ScGaO (Pc, No. 7)
functional: DFT (r2SCAN)
mean atomic volume: 14.1 Å^3/atom

La2RhSe (I41/amd, No. 141)
functional: a learned potential, on a structure that the potential relaxed and DFT didn't
volume after relaxation with a machine-learning interatomic potential instead of DFT: 27.06 Å^3/atom
ΔEf with both energy and relaxation from an ML potential instead of DFT: -1.375 eV atom⁻¹
MLIP energy above competing phases (MLIP-relaxed structure, no DFT relaxation): 95 meV per atom

GaTaO2 (Cmcm, No. 63)
functional: DFT (r2SCAN)
formation enthalpy: -2.08 eV atom⁻¹

TeS7 (P212121, No. 19)
functional: hybrid DFT (HSE06)
computed lowest direct bandgap: 2.73 eV

NbRh2Pd (R-3m, No. 166)
functional: DFT (r2SCAN)
magnetization M: 0.00 Bohr magnetons per atom

Nb5B3 (P-1)
functional: DFT (r2SCAN)
magnetization M: 0.00 Bohr magnetons per atom

Rh3SbTe5 (Cm, No. 8)
functional: r²SCAN+rVV10
D_calc: 8.37 g cm⁻³
E_compound − E_competing phases: 54 meV per atom
cohesive energy Ec: 4.10 eV atom⁻¹
total density of states (TDOS) at EF: 0.40 per eV per atom

V25O32 (P1, No. 1)
functional: r²SCAN+U
formation enthalpy: -2.36 eV atom⁻¹

Ba3MoS6 (P63/mmc, No. 194)
functional: DFT (r2SCAN)
magnetization M: 0.00 Bohr magnetons per atom

Sn3Bi2 (R-3m, No. 166)
functional: r²SCAN+rVV10
D_calc: 8.46 g cm⁻³
E_compound − E_competing phases: 77 meV per atom
cohesive energy Ec: 3.02 eV atom⁻¹
total density of states (TDOS) at EF: 0.50 per eV per atom

NaV4S8 (Cm, No. 8), double counting: fixed, bands: pbesol, kelvin: 600
functional: PBEsol+DMFT at 600 K with a fixed double counting, paramagnetic
charge gap of the paramagnetic DMFT solution: 0.0 eV
mass enhancement m*/m from DFT+DMFT: 1.98
Sommerfeld constant per formula unit calculated within DMFT: 98.7 mJ/(mol K²)
largest long-lived local moment along one axis in paramagnetic DMFT: 1.08 μB
largest DMFT instantaneous local moment m_inst along the spin quantisation axis: 2.01 μB

TaNbS4 (Pmma)
functional: r²SCAN+rVV10
D_calc: 5.68 g cm⁻³
E_compound − E_competing phases: -6 meV per atom